compound & system & method & remark & lower limit of log10 of the uptake rate on Ru(0001) over that on HfO2 (250 °C) & upper limit of log10 of the uptake rate on Ru(0001) over that on HfO2 (250 °C) \\
\hline
bare Ru(0001) surface relative to amorphous HfO2 with 6.7 OH nm⁻² & initial uptake of MoO2Cl2 after the inhibitor butylphosphonic acid (100 Pa; a layer with a one-molecule gap in each cell wherever it stays), p_precursor = 10 Pa & transition-state theory on rev-vdW-DF2//r2SCAN+rVV10 (no better than guessing on published processes) & this method missed its lab check on sticking probabilities; first steps on ideal surfaces, not a film's selectivity; one patch of a glass that a learned potential made; the limits are for a further step that takes 1 s or no time; this approach missed its lab check on selectivity; uptake on HfO2 is rough & 1.1 & 5.0 \\